DFT results

crystal, symmetry, case, theory, net spin on all the Ca atoms [electrons], net spin on all the Hf atoms [electrons], net spin on all the N atoms [electrons], net spin on all the O atoms [electrons]
monoclinic hafnium dioxide, P2₁/c, "complex of a nitrogen substitutional on oxygen and a calcium substitutional on hafnium, defect charge 0, S = 1/2, O position (3 × Hf, d_avg = 2.08 Å), ~C1 point symmetry", r²SCAN on HSE06 geometries, 0.03, 0.00, 0.70, 0.27